At the RPBE//rev-vdW-DF2 level, the reaction Ni(CH2CHCH2)2* → Ni(CH2CHCH2)* + CH2CHCH2* on Ni-terminated δ-Ni2Si(100) (axes b < a < c) precovered with 5.7 Cl per nm² (1.05 nm² cell) (remark: the saddle has no imaginary mode on a rigid slab; close to its periodic image, so may depend on the cell's size) shows an energy of the transition state relative to the gas-phase reactant of 1.27 eV.
At the RPBE//r²SCAN+rVV10 level, the reaction H2S(g) → SH* + H* (dissociative adsorption; SH goes to the Si adatom and H to the Si rest atom) at an adatom and the nearest rest atom (bare Si and bare Si) on clean Si(111)-(2×2) adatom reconstruction (1.54 nm² cell) (remark: not checked against measurements) shows an adsorption energy before reaction (negative if bound) of -0.07 eV and a reaction energy (from the separated reactants to the product) of -1.87 eV.
At the CCSD(T)//ωB97X-D3(BJ) level, the gas-phase ion-pair formation e⁻ + YH(OEt)2 → Y(OEt)2⁺ + H⁻ + e⁻ (remark: not checked against measurements) shows a thermochemical threshold energy at 0 K of 7.63 eV.
According to r2SCAN meta-GGA, a Zn atom (bonded to 4 O; 2.33 Å from the defect) at interstitial H (charge -1; as a hydroxyl; nearest metals Zn at 2.3 Å, Zn at 2.3 Å, Zn at 2.5 Å, Zn at 2.6 Å and Zn at 2.8 Å) in non-crystalline In–Ga–Zn oxide with [In]:[Ga]:[Zn] = 2:1:3 (remark: not checked against measurements; a learned potential made the glass; metals trap two of the electrons, and in HSE06 such forms are almost never as stable as charge +1; includes a lasting rearrangement of the glass; without the cell's charged background, about 0.2 eV higher per unit of positive charge; with the core hole its sign may differ) has an initial-state Zn 1s binding-energy shift (relative to its element's mean in the defect-free film) of 0.31 eV and an initial-state Zn 1s binding-energy shift (relative to the same atom without the defect) of 0.11 eV.
At the r²SCAN molecular dynamics level, the recoil ejection of P from the surface of clean (110) surface of InP (kick along the outward normal to the P atom, which has 3 P-In bonds to the surface and lies 0.01 Å below the highest atom, 1.47 nm² cell at 0 K, one trajectory after a recoil of 6.791 eV) shows a gain in potential energy (at 8.34 fs) of 0.72 eV, a gain in potential energy (at 17.64 fs) of 2.28 eV, a gain in potential energy (at 26.81 fs) of 3.56 eV, a gain in potential energy (at 40.29 fs) of 4.45 eV, a gain in potential energy (at 56.26 fs) of 4.88 eV and a gain in potential energy (at 77.59 fs) of 5.10 eV.
At the r²SCAN+rVV10 level, the reaction La-O + NH3 → La-NH2 + H-O of one molecule with one La-O bond in amorphous La2Hf2O7 (at one 2.57 Å bond picked as typical, with the attacked La bonded to 6 O, and the leaving O to 4 La at angles of 97°, 98° and 146° to the bond) (remark: a learned potential made the glass; other bonds change too; the attacked bond doesn't fully break; a higher saddle may lie on the way) shows a zero-point correction to the transition-state energy (relative to the free gas and the empty glass) of 0.04 eV.
At the RPBE//rev-vdW-DF2 level, CH$_3$OH* decomposition to CH$_3$O* and H* on the (321) face of molybdenum carrying 1.8 acetylacetonate groups per square nanometer (1.67 nm² cell, acac: acetylacetonate) (remark: not checked against measurements; the layer has a lower arrangement that the search missed) shows a reaction energy (each species adsorbed separately) of -1.32 eV.
According to rev-vdW-DF2//r²SCAN+rVV10, MeOH adsorbed on zinc-blende ZnS(110), with one H2S for each top Zn, a third of them split into SH and H (coverage 0.82 per nm², intact) (remark: not checked against measurements; the surface is metastable, as it has a lower form) has an adsorption energy (negative if bound) of -0.58 eV.
According to RPBE//r²SCAN+rVV10, the ligand transfer F* + SiCl4 → Cl* + SiFCl3, which hands Cl to a top Sc atom (originally bonded to 6 F) on ScF3(100) at its sixfold site (1.62 nm² cell) (remark: not checked against measurements) has an energy of the most strongly bound state found (relative to the separated reactants) of -0.18 eV and a reaction energy (from the most strongly bound state found to the separated products) of 0.04 eV.
According to HSE06 hybrid DFT, Rh at an interstitial site in beta-Si$_3$N$_4$ (charge 0, spin 1/2, about C1 symmetry, nucleus: Rh with 4 N at 2.38 to 2.58 Å and 2 Si at 2.52 to 2.72 Å, part of the defect and with the most spin) (remark: transition-metal guests' couplings missed their lab check; the orbital term is left out, and may be large) has an isotropic ¹⁰³Rh hyperfine coupling a of 85.2 MHz and an axial ¹⁰³Rh hyperfine coupling b (A∥ = a + 2b) of -21.5 MHz.
According to HSE06 hybrid DFT, an interstitial C defect in the near-interface region of an Al$_2$O$_3$/4H-SiC(0001) stack (4.4 Å into the amorphous Al2O3 from interface 2, the C face, (000-1), of 4H-SiC against Al2O3, bonded to 1 Al + 2 O at charge +2, bonded to 3 Al + 1 O at charge -2, Fermi level at the VBM of 4H-SiC, against graphite) (remark: one site in one model; includes a wider rearrangement of the stack; not converged with the cell's size; not checked against measurements) has a formation energy (charge +1) of 3.31 eV.
At the r²SCAN+rVV10//rev-vdW-DF2 level, the reaction Ir(hfac)(CO)2* → Ir(CO)2* + hfac* on Ir(211) precovered with 2.2 B per nm² (1.82 nm² cell, hfac: hexafluoroacetylacetonate) (remark: the same calculation in rev-vdW-DF2 missed its lab check on clean surfaces' barriers; DFT didn't follow the whole path; it binds differently on the clean surface) shows an energy of the transition state less that on the clean surface, both relative to the gas of 1.59 eV.
According to harmonic transition-state theory on r²SCAN+rVV10//rev-vdW-DF2, the reaction CH3CH(CH3)NH2* → CH3CH(CH3)NH* + H* on Al-terminated Ni2Al3(10-11) (remark: the same calculation in rev-vdW-DF2 missed its lab check on barriers) has a log10 of the forward rate constant in s⁻¹ (200 °C) of 5.4, a log10 of the forward rate constant in s⁻¹ (300 °C) of 6.8, a log10 of the forward rate constant in s⁻¹ (400 °C) of 7.7, a log10 of the backward rate constant in s⁻¹ (300 °C, per site at unit coverages) of -2.9 and a log10 of the reaction probability per collision from the gas (300 °C) of 0.0.
At the r2SCAN meta-GGA level, N at an interstitial site in GaAs (charge +1, Cs symmetry, local vibrational mode: the 2nd highest of 3) (remark: the structure may be metastable in r2SCAN) shows a harmonic wavenumber of 638 cm-1, a harmonic wavenumber (64-site cell, one k-point) of 645 cm-1 and a harmonic wavenumber (¹⁵N in place of ¹⁴N at the defect's N) of 618 cm-1.
At the transition-state theory on rev-vdW-DF2//r²SCAN+rVV10 level, the reaction F* + H* → HF(g) (recombinative desorption) at two neighbouring top atoms (Ge-F and Sn-H) on otherwise hydrogen-terminated Ge(111) surface (1.25 nm² cell) (remark: r2SCAN+rVV10 missed its lab check on barriers) shows a log10 of the rate constant of crossing the barrier in s⁻¹ (300 °C) of 2.3, a log10 of the rate constant of crossing the barrier in s⁻¹ (400 °C) of 3.9 and a log10 of the rate constant of crossing the barrier in s⁻¹ (500 °C) of 5.1.
According to r2SCAN meta-GGA, the complex formed by N at the O position and F at the O position in ZrSiO$_4$ (I4$_1$/amd) (charge 0) has a Bader charge of Si (one atom 4.7 Å from the defect's centre) of 3.18 e, a Bader charge of O (one atom 5.1 Å from the defect's centre) of -1.48 e, a Bader charge of O (one atom 5.4 Å from the defect's centre) of -1.47 e and a Bader charge of O (one atom 5.5 Å from the defect's centre) of -1.49 e.
According to r2SCAN meta-GGA, an O atom (bonded to 1 In and 2 Ga; 2.62 Å from the defect) at interstitial H (charge +1; as a hydroxyl; nearest metals Ga at 2.5 Å, Ga at 2.5 Å, Ga at 2.8 Å, Ga at 2.8 Å and In at 3.0 Å) in non-crystalline In–Ga–Zn oxide with [In]:[Ga]:[Zn] = 1:4:1 (remark: such values missed their lab check; a learned potential made the glass) has a quadrupole coupling C_Q of ¹⁷O of 5.36 MHz and a field-gradient asymmetry η of 0.64.
At the r²SCAN+rVV10 level, a 5-atom Mg cluster on hydroxylated α-Al2O3(0001), with 15.3 bridging OH per nm² (lowest form found, unreacted with the surface) (remark: this method missed its lab check) shows a binding energy per atom against isolated adatoms (positive if bound) of 0.41 eV, an energy per atom relative to the bulk metal of 0.88 eV, a binding energy per atom against free atoms (positive if bound) of 0.94 eV and an energy to split into adsorbed clusters of 3 and 2 atoms of 1.30 eV.
According to r²SCAN+rVV10, the etch step COF2(g) → COF (on 1 Mg and 1 O) + F (on 2 Mg), with the surface's Mg-O parted (COF2 breaking its C-F bond) on bare MgO(100) slab (1.41 nm² cell) (remark: not checked against measurements; the product is barely a minimum) has a reaction energy (from the separated reactants to the product) of -0.79 eV.
At the rev-vdW-DF2 + harmonic transition-state theory level, inward diffusion of O at the N-terminated ε-TaN(10$\bar{1}$1) surface (the most weakly bound atom of an adsorbed layer of 9.5 O atoms/nm² (8 per cell), with the others left on the surface, from its most stable site on the surface to that up to 2.15 Å deep) (remark: not checked against measurements; the layer reconstructs the surface, and other reconstructions may be lower; metastable, as a structure with a displaced host atom lies lower; the highest saddle may be that of a move along the surface; the saddle leads to a state with a displaced host atom) shows a log10 of the rate constant in s⁻¹ (200 °C) of -10.0, a log10 of the rate constant in s⁻¹ (300 °C) of -5.9 and a log10 of the rate constant in s⁻¹ (400 °C) of -3.1.
According to r2SCAN meta-GGA, an O atom (bonded to 3 Ga; 3.15 Å from the defect) at interstitial H (charge +1; as a hydroxyl; nearest metals Ga at 2.4 Å, Ga at 2.4 Å, Ga at 2.8 Å, Ga at 3.0 Å and Ga at 3.1 Å) in amorphous Ga-Zn mixed oxide with a molar Ga-to-Zn ratio of 5:1 (remark: not checked against measurements; a learned potential made the glass; without the cell's charged background, about 0.2 eV higher per unit of positive charge; with the core hole its sign may differ) has an initial-state O 1s binding-energy shift (relative to its element's mean in the defect-free film) of -0.01 eV and an initial-state O 1s binding-energy shift (relative to the same atom without the defect) of 0.03 eV.
According to RPBE, grain-boundary Cu in bcc W, S3 (112)[1$\bar{1}$0] symmetric tilt boundary (one solute atom per 0.74 nm²) (remark: only its sign in r2SCAN was checked against measurements) has a Rice-Wang change in the work of separation per solute atom (negative if embrittling) (solute at its most stable site on either fracture surface) of -1.32 eV.
According to HSE06 at r²SCAN's lattice, B on Al's site next to Y on Al's site in wurtzite AlN (P63mc) (charge 0, Cs symmetry, local vibrational mode: the 2nd highest of 3) (remark: may lie within the host's longitudinal optical band) has a harmonic wavenumber of 965 cm-1.
At the HSE06 on r²SCAN geometries level, C-site O impurity at the basal 90° Shockley partial dislocation with Si core in SiC (P6$_3$mc) (4H polytype, Burgers vector 1/3⟨1-100⟩, line along ⟨11-20⟩, glide plane (0001), core structure: glide set, with the single-period reconstruction, one defect per 12.3 Å of line) (remark: the same calculation in r2SCAN missed its lab check in Si; the clean core has a lower form, which was corrected for) shows a binding energy to the dislocation (positive if they attract, Fermi level at mid-gap, charge +1 at the core and +2 in the bulk) of 1.01 eV, a binding energy to the dislocation (positive if they attract, charge +2) of 0.68 eV, a binding energy to the dislocation (positive if they attract, charge +1) of 1.56 eV and a binding energy to the dislocation (positive if they attract, charge 0) of 2.20 eV.
At the LAK on r²SCAN geometries level, a Ga atom (bonded to 5 O; to 4 O without the defect; 2.40 Å from the defect) at interstitial H (charge +1; as a hydroxyl; nearest metals Ga at 2.4 Å, In at 2.6 Å, Ga at 2.8 Å, Ga at 2.9 Å and In at 3.0 Å) in amorphous In-Ga oxide (In:Ga = 2:1) (remark: such values missed their lab check; a learned potential made the glass; the sign means little, as η is near 1) shows a quadrupole coupling C_Q of ⁷¹Ga of -23.2 MHz.
At the HSE06 on r²SCAN+rVV10 geometries level, zinc-blende-type GaN alloyed with Sr and Sn at cation fractions of 16.7% and 16.7%, respectively (stress-free, one quasi-random Ga32Sr8Sn8N48 cell) (remark: not checked against measurements) shows a highest filled level relative to the wurtzite phase's (aligned at the anions) of -0.13 eV and a lowest empty level relative to the wurtzite phase's (aligned at the anions) of -0.02 eV.
At the r²SCAN+rVV10 level, the band of the bend of OH bonded to Si (mixed with the Si-O stretch of O bonded to Mg and Si; one mode per cell) at the reacting site after the step O-SiMe3* + MgCp2 → O-Mg(C5H5)* + Si(C5H5)Me3 (earlier: SiMe3(NMe2) binds at O-H and loses NMe2 as HNMe2) on (101) surface of α-cristobalite SiO$_2$ with 4.9 Q³ silanols/nm² (1.6 nm² cell) (remark: the product may have lower forms) shows a share of the named motion in the band of 61 %.
According to DFT (PBEsol), Be/Sn co-substituted wurtzite AlN with cation-site fractions of 8.33% Be and 8.33% Sn (stress-free, one quasi-random Al40Be4Sn4N48 cell, uniform polarization reversal through the layered hexagonal structure) (remark: not checked against measurements) has a switching barrier of 224.9 meV per formula unit, an energy of the reversed state relative to the start, with the dopants left in place of 1.4 meV per formula unit and a spontaneous polarization (half the charge switched along c) of 132.5 μC/cm².
According to DD-PBE0 on HSE06 geometries, the complex formed by H at an interstitial site and Ge at the Y position in cubic Y$_2$O$_3$ (Ia$\bar{3}$) (charge -1, spin 1/2, on the Y site with 6 O at a mean 2.28 Å, about C1 symmetry, nucleus: H with 1 O at 0.99 Å and 2 Y at 2.65 to 2.75 Å, part of the defect, 2.24 Å from the atom with the most spin) (remark: this charge is never the stable one) has an isotropic ¹H hyperfine coupling a of -4.99 MHz, an axial ¹H hyperfine coupling b (A∥ = a + 2b) of 17.0 MHz and a net spin on the atom (in its Voronoi cell) of 0.144 electrons.
According to RPBE on rescaled r²SCAN geometries, Br at an interstitial site in TiAl (P4/mmm) (under 1 bar of Br2, if no compound forms) (remark: not checked against measurements; run without spin, though r2SCAN would give the crystal moments) has a log10 of the solubility in Br atoms per host atom (100 °C) of -59.0, a log10 of the solubility in Br atoms per host atom (400 °C) of -35.0 and a log10 of the solubility in Br atoms per host atom (800 °C) of -23.8.
According to LAK on r²SCAN geometries, an O atom (bonded to 2 Ga and 2 Zn at 1.88 to 2.30 Å) in amorphous Ga-Zn mixed oxide with a molar Ga-to-Zn ratio of 1:1 (defect-free, quenched sample 4) (remark: such values missed their lab check; a learned potential made the glass) has a quadrupole coupling C_Q of ¹⁷O of -2.74 MHz.
According to r²SCAN on HSE06 geometries, the complex formed by P at the Si position and B at the Si position in sinoite (Si$_2$N$_2$O) (charge -1, spin 1/2, about C1 symmetry, nucleus: N with 1 P at 1.73 Å and 2 Si at 1.73 to 1.74 Å, 1.73 Å from the atom with the most spin) (remark: this charge is never the stable one) has a quadrupole coupling eQVzz/h of ¹⁴N of -2.75 MHz and a net spin on the atom (in its Voronoi cell) of 0.072 electrons.